DFT results

When an In atom (bonded to 6 O; 2.61 Å from the defect) at interstitial H (charge +1; as a hydroxyl; nearest metals Zn at 2.5 Å, Ga at 2.6 Å, In at 2.6 Å, Zn at 2.9 Å and In at 3.1 Å) in melt-quenched amorphous InGaZnO$_4$ (quench rate 270 K/ps) is calculated with DFT (r2SCAN) (remark: such values missed their lab check, which had only other elements; a learned potential made the glass), the ¹¹⁵In NMR quadrupolar coupling parameter C_Q is -151 MHz and the quadrupolar asymmetry is 0.53.